Q: What does DFT (r2SCAN) give for Sr6Pt2Ag (space group P-31m)?
A: The ρλ along the worst axis is 47.0 ×10⁻¹⁶ Ω m².